Calculated properties

compound & symmetry & case & functional & result \\
\hline
AlTlS$_2$ & P6$_3$/mmc, no. 194 & - & PET-OMAD-S (machine-learned potential) & average volume per atom 20.1 A^3/atom \\
VWSSe$_3$ & P3m1, no. 156 & +1% biaxial strain in the (0001) plane & PBE+D3(BJ) & electronic density of states near the Fermi level (within about 0.2 eV) 0.205 states/eV per atom; spin polarization near the Fermi level -34.32 %; highest spin magnetic moment among all atomic sites 0.839 μ_B; energy difference ΔE with respect to the unstrained lattice 2.310 meV/atom; mean biaxial stress (tension positive) 2.138 GPa \\